{"compound": "monoclinic ZrO2", "space_group": "P21/c", "system": "arsenic at the oxygen position, charge +2, spin 1/2, on the O site with 3 Zr at a mean 2.09 Å, about C1 symmetry, nucleus: Zr with 6 O at 2.03 to 2.34 Å and 1 As at 2.86 Å, 2.86 Å from the atom with the most spin", "method": "HSE06 hybrid DFT", "remark": "this charge is never the stable one", "e²qQ/h (⁹¹Zr) [MHz]": -42.8, "η_Q": 0.87, "N↑ − N↓ in the atom's Voronoi cell [electrons]": 0.100, "s contribution to the site's PAW-sphere spin magnetisation [electrons]": 0.010, "integrated p spin density inside the atomic PAW sphere [electrons]": 0.005, "atomic d spin population ρ_d (PAW sphere) [electrons]": 0.042}